* zinc-blende InP (F-43m): DFT-HSE06 assured DOS mass md* for holes from HSE06 0.88 mₑ
* wurtzite InN (P63mc): DFT-HSE06 assured DOS mass md* for holes from HSE06 2.01 mₑ